Simulation summary

[r2SCAN+rVV10] Na2LiGa3Te6 (Fdd2, #43): magnetic moment per atom = 0.00 μ_B/atom
[r²SCAN] CoSi (P6/mmm, #191): ρ_calc = 5.90 g/cm³, energy above the convex hull of competing phases = 172 meV per atom, cohesive energy Ec = 5.00 eV atom⁻¹, DOS(EF) = 0.28 per eV per atom; vs expt.: CoSi (cubic, P213): density = 6.65 g/cm³